{"compound": "Ir(CH2CHCHCH2)Cp adsorbed on Ir(211) precovered with 7.7 O per nm²", "system": "1.82 nm² cell", "method": "RPBE//rev-vdW-DF2", "remark": "the same calculation in rev-vdW-DF2 missed its lab check on clean surfaces", "formation energy (against Ir(CH2CHCHCH2)Cp(g)) [eV]": 0.57, "change in adsorption energy relative to the clean surface (positive = weaker binding) [eV]": 2.41}
{"compound": "SiH3 adsorbed on Si-terminated IrSi(011) (axes b < a < c) carrying 15.3 preadsorbed Si per nm²", "system": "1.57 nm² cell", "method": "optB88-vdW//rev-vdW-DF2", "remark": "the same calculation in rev-vdW-DF2 missed its lab check on clean surfaces; the layer is metastable", "formation energy w.r.t. SiH4(g) + H2(g) [eV]": -0.93}
{"compound": "CHC(O)CHCO adsorbate on Rh(100)", "method": "optB88-vdW//rev-vdW-DF2", "remark": "the same calculation in rev-vdW-DF2 missed its lab check", "E_form (ref. CH4(g), H2O(g), H2(g)) [eV]": 4.37}
{"compound": "Sn on In's site near the interface of amorphous HfO2 on amorphous In3GaZn2O8", "system": "0.9 Å into the amorphous In3GaZn2O8 from interface 2, at a site bonded to 6 O, Fermi level at the VBM of amorphous In3GaZn2O8, against grey Sn and tetragonal In", "method": "HISS", "remark": "one site in one model; a hybrid's energy for a metal is a doubtful reference; not checked against measurements", "ΔHf (q = +1) [eV]": -2.50}
{"compound": "H* on Ru(0001) with 9.8 pre-adsorbed H* per nm²", "system": "1.02 nm² cell", "method": "r2SCAN+rVV10//rev-vdW-DF2", "remark": "the same calculation in rev-vdW-DF2 missed its lab check on clean surfaces", "ΔEf (vs. H2(g)) [eV]": -0.63, "change in adsorption energy relative to the clean surface (positive = weaker binding) [eV]": 0.10}
{"compound": "H interstitial (H_i) near the interface, nitrided SiO2 on 4H-SiC polar faces", "system": "0.3 Å into the amorphous SiO2 from interface 2, the C face, (000-1), of 4H-SiC against nitrided SiO2, bonded to 1 N at charge +1, bonded to 1 C at charge -1, Fermi level at the VBM of 4H-SiC, against H2 molecules", "method": "HSE", "remark": "one site in one model; includes a wider rearrangement of the stack; its rebonding leaves an atom further out short of a bond; not checked against measurements", "ΔHf (q = 0) [eV]": 0.15, "ΔHf (q = -1) [eV]": 1.64}
{"compound": "interstitial H near the interface of HfO2 on GaAs(110)", "system": "0.0 Å into the GaAs from interface 2, the lower (110) face of GaAs against HfO2, bonded to 1 H at charge +1, bonded to 1 Hf at charge -1, Fermi level at the VBM of GaAs, against H2 molecules", "method": "HSE", "remark": "one site in one model; the defect moves or rebonds away from this site; not checked against measurements", "ΔHf (q = +1) [eV]": -0.14, "ΔHf (q = 0) [eV]": 1.12}
{"compound": "an O vacancy near the interface of Al2O3 on In-terminated InAs(001)", "system": "1.8 Å into the amorphous Al2O3 from interface 2, the lower cation-terminated (001) face of InAs against Al2O3, at a site bonded to 3 Al, Fermi level at the VBM of InAs, against O2 molecules", "method": "r²SCAN", "remark": "one site in one model; not checked against measurements", "ΔHf (q = 0) [eV]": 6.11}
{"compound": "O vacancy near the interface of SiO2 on Si3N4 (model 2)", "system": "1.3 Å into the amorphous SiO2 from interface 1, at a site bonded to 2 Si, Fermi level at the VBM of amorphous Si3N4, against O2 molecules", "method": "r²SCAN", "remark": "one site in one model; includes a wider rearrangement of the stack; not checked against measurements", "ΔHf (q = -1) [eV]": 8.55, "ΔHf (q = -2) [eV]": 11.75}
{"compound": "SiFCH3 adsorbed on Si-terminated Mo5Si3(110)", "method": "RPBE//rev-vdW-DF2", "remark": "the same calculation in rev-vdW-DF2 missed its lab check", "E_f (vs. CH4(g), SiH4(g), HF(g), H2(g)) [eV]": -1.13}
{"compound": "interstitial O near the interface of orthorhombic HfO2(100) on amorphous SiO2", "system": "4.8 Å into the amorphous SiO2 from interface 1, bonded to 2 Si at charge 0, bonded to 2 Si at charge -2, Fermi level at the VBM of orthorhombic HfO2, against O2 molecules", "method": "r²SCAN", "remark": "one site in one model; the defect moves or rebonds away from this site; its depth differs with its charge; not checked against measurements", "ΔHf (q = -1) [eV]": 3.99, "ΔHf (q = -2) [eV]": 5.76}
{"compound": "Ga substituting for Si near the SiO2/Al0.25Ga0.75N interfaces on both polar faces", "system": "2.3 Å into the amorphous SiO2 from interface 1, the metal face, (0001), of Al0.25Ga0.75N against SiO2, at a site bonded to 4 O, Fermi level at the VBM of Al0.25Ga0.75N, against α-Ga and Si", "method": "r²SCAN", "remark": "one site in one model; includes a wider rearrangement of the stack; not checked against measurements", "ΔHf (q = 0) [eV]": 5.41}
{"compound": "interstitial H near the interface of Al2O3 on In-terminated InP(001)", "system": "9.1 Å into the InP from interface 1, the upper cation-terminated (001) face of InP against Al2O3, bonded to 1 P at charge +1, bonded to 1 In at charge -1, Fermi level at the VBM of InP, against H2 molecules", "method": "HISS", "remark": "one site in one model; not checked against measurements", "ΔHf (q = +1) [eV]": -0.03, "ΔHf (q = 0) [eV]": 1.80}
{"compound": "CHCHCHCHC adsorbed on Pt(111)", "method": "optB88-vdW//rev-vdW-DF2", "remark": "the same calculation in rev-vdW-DF2 missed its lab check", "formation energy w.r.t. CH4(g) + H2(g) [eV]": 4.85}
{"compound": "Ge vacancy near the SiO2/Si0.5Ge0.5(001) interface (Si0.5Ge0.5 strained to Si)", "system": "6.4 Å into the Si0.5Ge0.5 from interface 1, at a site bonded to 2 Ge + 2 Si, Fermi level at the VBM of Si0.5Ge0.5, against Ge", "method": "HISS", "remark": "one site in one model; a nearby site is lower; a lower state of another sort isn't counted; not checked against measurements", "ΔHf (q = +1) [eV]": 4.25, "ΔHf (q = 0) [eV]": 4.11, "ΔHf (q = -1) [eV]": 4.51, "ΔHf (q = -2) [eV]": 5.30}
{"compound": "Si monovacancy near the interface between HfO2 and Si(001)", "system": "1.6 Å into the Si from interface 2, the lower (001) face of Si against HfO2, at a site bonded to 4 Si, Fermi level at the VBM of Si, against Si", "method": "HISS", "remark": "one site in one model; includes a wider rearrangement of the stack; a charge may be bound only by the small cell; not checked against measurements", "ΔHf (q = -1) [eV]": 3.68}